First-principles data

## a-InGaZnO4 cooled at a rate of 3 × 10¹² K/s, Zn atom (neighbours O at 1.90, 1.93, 2.02 and 2.09 Å; nearest metal Zn at 2.88 Å; 2.78 Å from the defect) at interstitial H (charge 0; as H on metal; nearest metals Zn at 1.8 Å, Ga at 2.7 Å, Zn at 2.8 Å, Ga at 3.1 Å and Ga at 3.2 Å)
HSE06 on r2SCAN geometries results
remark: a learned potential made the glass; the isotropic part lacks core polarization; this form is never the stable one in HSE06
isotropic ⁶⁷Zn hyperfine coupling: -5.0 MHz
principal ⁶⁷Zn hyperfine value (smallest in size): -4.3 MHz
principal ⁶⁷Zn hyperfine value (middle in size): -5.2 MHz
principal ⁶⁷Zn hyperfine value (largest in size): -5.5 MHz